Simulation summary

fully passivated Si(100)-2×1 with one OH on each dimer atom along one side of the row and one H on each along the other, band of the twist of CH2 bonded to C and N (the higher in wavenumber of 2 such; 2 modes per cell) at the reacting site after the step O-H* + Hf(NEtMe)4 → O-Hf(NEtMe)3* + HNEtMe, 1.2 nm² cell
functional: rev-vdW-DF2
remark: not checked against measurements; the product may have lower forms
IR intensity per cell with the field normal to the surface: 7.0 km/mol

gas-phase reaction MoO2(OH)2 → MoO2(OH) + OH
functional: r²SCAN-D4//PBE0-D3(BJ)
remark: not checked against measurements
bond-breaking enthalpy at 298 K: 458.0 kJ/mol

single Cu atom adsorbed on Pd(110)
functional: r²SCAN+rVV10
remark: this method missed its lab check on metal adatoms; the slab's magnetism may be an artefact
Eb of the adatom relative to the free atom (negative = bound): -4.012 eV

Ta cluster with 2 atoms on Ir(111), lowest flat-lying form
functional: r²SCAN+rVV10
shortest intracluster Ta–Ta distance: 3.08 Å
minimum distance to surface Ir atoms: 2.37 Å
overall charge state of the cluster from Bader charge analysis: 2.17 e
cluster-projected net spin moment, Hirshfeld scheme: 0.4 μ_B
cluster adhesion energy referenced to the unrelaxed gas-phase cluster in its supported shape (positive means bound): 14.26 eV